DFT results

At the r2SCAN+rVV10 level, (cyclopentadienyl)tris(dimethylamido)hafnium adsorbed on a full inhibitor layer of pivalic acid (bound by tBuCOOH → C5H9O2* + ½ H2; 3.4 per nm²), less one molecule per cell, on bare Cu(111) (1.48 nm² cell) (remark: not checked against measurements; the inhibitors move aside, over an unknown barrier) shows a molecular adsorption energy (negative if bound) of -1.33 eV.
According to DFT-PBEsol, a 5-atom Rh cluster on bare α-Al2O3(0001) (lowest form found, unreacted with the surface) (remark: the same calculation in r2SCAN+rVV10 missed its lab check; the flat form isn't level) has a binding energy per atom relative to isolated adatoms (positive = bound) of 1.87 eV, a reaction energy for cluster(N) → cluster(N−1) + isolated adatom, all adsorbed of 2.41 eV, an energy per atom relative to the bulk metal of 2.33 eV, a per-atom atomisation energy of the adsorbed cluster into gas-phase atoms, leaving the clean slab of 4.34 eV and a splitting energy into 3-atom + 2-atom adsorbed clusters of 4.02 eV.
According to CCSD(T)//ωB97X-D3(BJ), TiI4 + HCOOH → Ti(HCOO)I3 + HI (gas-phase protonolysis) (remark: the same calculation in ωB97M-V missed its lab check on activation energies; its basis overbinds saddles with such heavy atoms, so the barrier is probably too low) has an activation enthalpy ΔH‡ at 298 K for the singlet pathway from isolated reactants of 33.4 kJ/mol.
At the r2SCAN on HSE06 geometries level, Fe on In's site in bixbyite In2O3 (Ia-3) (charge 0, spin 5/2, on the In site with 6 O at a mean 2.19 Å, about C2 symmetry, nucleus: O with 1 Fe at 2.02 Å and 3 In at 2.21 to 2.24 Å, 2.02 Å from the atom with the most spin, mean of 2 alike) shows a ¹⁷O quadrupole coupling constant of 1.63 MHz and a ∫(ρ↑ − ρ↓) dV over the atom's Voronoi cell of 0.134 electrons.
At the rev-vdW-DF2//r2SCAN+rVV10 level, the reaction NH2* + aniline → NHPh* + NH3 on a-Si3N4 surface bearing 4.3 NH2 groups and 4.3 NH groups per nm² (1.16 nm² supercell) (remark: not checked against measurements; its edge-sharing tetrahedra may be unusually reactive; one patch of a glass that a learned potential made; the slab has a lower form) shows a ΔE_rxn (separated reactants → adsorbed products) of -0.73 eV, a reaction energy including product desorption, relative to the separated reactants of -0.25 eV and a desorption energy of the gaseous by-product of 0.48 eV.
At the rev-vdW-DF2 level, CH2CCHCCH* dissociation into CH2CCH* and CHC* on Mo(111) (remark: not checked against measurements) shows a surface reaction energy ΔE, each adsorbate in its own cell of -0.95 eV.
According to r2SCAN+rVV10//rev-vdW-DF2, the Pt2Si (211) surface (I4/mmm, tetragonal) (outer planes as cut: Pt/Si/Pt/Pt at depths of 0.0/0.4/0.8/1.7 Å, axes: 4.0 × 4.0 × 6.0 Å) (remark: not checked against measurements) has a surface energy γ of 2.34 J/m^2.
At the HSE06-D3(BJ)//r2SCAN+rVV10 level, ZrCl4 adsorbed on a full inhibitor layer of (dimethylamino)trimethylsilane (bound by SiMe3(NMe2) + H* → SiC3H9* + C2H7N; 2.8 per nm²) on amorphous SiO2 with 4.1 OH per nm² (1.45 nm² cell) (remark: not checked against measurements; one patch of a glass that a learned potential made; the slab has a lower form) shows a molecular adsorption energy (negative if bound) of -0.70 eV.
According to harmonic transition-state theory on optB88-vdW//rev-vdW-DF2, the decomposition of surface-bound RuO(CH2CHCH2) to surface-bound Ru(CH2CHCH2) and oxygen adatom on Ru(0001) (remark: the same calculation in rev-vdW-DF2 missed its lab check on barriers) has a log10 k_fwd (s⁻¹) at 200 °C of 10.1, a log10 k_fwd (s⁻¹) at 300 °C of 10.7, a log10 k_fwd (s⁻¹) at 400 °C of 11.2 and a common logarithm of the rate constant of the back reaction in s⁻¹ per site, at 300 °C and unit coverages of 7.0.
At the LC-ωPBE-D3(BJ)/SMD//B3LYP-D4 with no outer waters level, the aqueous conversion of [Al(C2H4NO2)2(H2O)2]⁺ (octahedral, singlet, ligand bound by 2 amine N and 2 carboxyl O) to [Al(C2H4NO2)(C2H5NO2)(OH)(H2O)2]⁺ (octahedral, singlet, ligand bound by 1 amine N and 2 carboxyl O, protonated at amine N) (balanced by liquid water; ligand, in any protonation state: glycinate) (remark: not checked against measurements) shows a Gibbs energy change under standard-state conditions at 25 °C of 22.5 kJ/mol.
According to r2SCAN+rVV10, the reaction Nb-O + H2O → Nb-OH + H-O of one molecule with one Nb-O bond in amorphous Nb2O5 (at one 1.91 Å bond picked as typical, with the attacked Nb bonded to 5 O, and the leaving O to 2 Nb at an angle of 151° to the bond) (remark: barely checked against measurements; a learned potential made the glass; other bonds change too; probably about 0.2 eV too low, to judge by coupled cluster on molecules; the search is unsure in glasses with a metal; the attacked bond doesn't fully break) has an ETS (vs. free gas + empty glass) of 0.39 eV.
At the ωB97M-V//ωB97X-D3(BJ) level, gaseous WCl3Br (name: bromotrichlorotungsten) shows a W 5d component of the MO hosting the attached electron after geometry relaxation of the anion of 70 %, a Cl 3p component of the MO hosting the attached electron after geometry relaxation of the anion of 17 %, a Br 4p component of the MO hosting the attached electron after geometry relaxation of the anion of 7 %, a weight of the relaxed anion's excess-electron orbital outside the span of the occupied free-atom shells of 4 % and a root-mean-square radius of the excess electron's orbital at the optimized anion geometry of 1.7 angstrom.